First-principles data

Crystal  System  Theory  Remark  Highest phonon wavenumber at q = 0 (without LO–TO splitting) [cm^-1]
A15 AuV3  (110)-plane biaxial strain: +1.6%  BLYP  without LO-TO splitting  213